DFT results

Lu5Si3O in I4/mcm / r2SCAN / average QTAIM atomic volume of Lu 15.7 Å³ / average QTAIM atomic volume of Si 30.5 Å³ / average QTAIM atomic volume of O 12.7 Å³
Sc5IrPd4 in P4/mmm / r2SCAN / average QTAIM atomic volume of Sc 10.6 Å³ / average QTAIM atomic volume of Ir 25.5 Å³ / average QTAIM atomic volume of Pd 24.4 Å³
VRuAs in F-43m / r2SCAN / average QTAIM atomic volume of V 10.7 Å³ / average QTAIM atomic volume of Ru 18.0 Å³ / average QTAIM atomic volume of As 18.8 Å³
MgPt7Sn2P2 in I4/mmm / r2SCAN / average QTAIM atomic volume of Mg 5.0 Å³ / average QTAIM atomic volume of Pt 20.5 Å³ / average QTAIM atomic volume of Sn 20.5 Å³ / average QTAIM atomic volume of P 15.0 Å³
Ba2LaUS6 in P21/c / r2SCAN+rVV10 / average QTAIM atomic volume of Ba 27.6 Å³ / average QTAIM atomic volume of La 20.8 Å³ / average QTAIM atomic volume of U 18.1 Å³ / average QTAIM atomic volume of S 32.2 Å³
Sc5Zr3N8 in R-3m / r2SCAN / average QTAIM atomic volume of Sc 8.9 Å³ / average QTAIM atomic volume of Zr 11.0 Å³ / average QTAIM atomic volume of N 13.6 Å³
Co2Ir in Pnma / r2SCAN / average QTAIM atomic volume of Co 10.2 Å³ / average QTAIM atomic volume of Ir 16.6 Å³
K3Cu2Cl9 in P-3m1 / r2SCAN / average QTAIM atomic volume of K 21.0 Å³ / average QTAIM atomic volume of Cu 9.5 Å³ / average QTAIM atomic volume of Cl 28.2 Å³
YMg2Ga in P4/mmm / r2SCAN / average QTAIM atomic volume of Y 18.7 Å³ / average QTAIM atomic volume of Mg 15.6 Å³ / average QTAIM atomic volume of Ga 39.3 Å³
HfCu2Ga2 in P4/nmm / r2SCAN / average QTAIM atomic volume of Hf 15.4 Å³ / average QTAIM atomic volume of Cu 14.6 Å³ / average QTAIM atomic volume of Ga 15.4 Å³
Ba4Ga3Si in Pmm2 / r2SCAN / average QTAIM atomic volume of Ba 33.3 Å³ / average QTAIM atomic volume of Ga 36.1 Å³ / average QTAIM atomic volume of Si 37.3 Å³
ordered Mn3Fe3Ge0.5Si1.5 in R-3m / r2SCAN / average QTAIM atomic volume of Mn 10.3 Å³ / average QTAIM atomic volume of Fe 11.3 Å³ / average QTAIM atomic volume of Ge 13.7 Å³ / average QTAIM atomic volume of Si 12.6 Å³
Y4GeAs2S in P2/m / r2SCAN / average QTAIM atomic volume of Y 15.7 Å³ / average QTAIM atomic volume of Ge 34.0 Å³ / average QTAIM atomic volume of As 33.3 Å³ / average QTAIM atomic volume of S 29.5 Å³
Ni3Ir7 in C2/m / r2SCAN / average QTAIM atomic volume of Ni 9.6 Å³ / average QTAIM atomic volume of Ir 14.9 Å³
Ti2NbMo3 in Cmmm / r2SCAN / average QTAIM atomic volume of Ti 10.5 Å³ / average QTAIM atomic volume of Nb 15.2 Å³ / average QTAIM atomic volume of Mo 20.0 Å³
RbYbBr3 in Pnma / r2SCAN+rVV10 / average QTAIM atomic volume of Rb 29.0 Å³ / average QTAIM atomic volume of Yb 16.9 Å³ / average QTAIM atomic volume of Br 41.2 Å³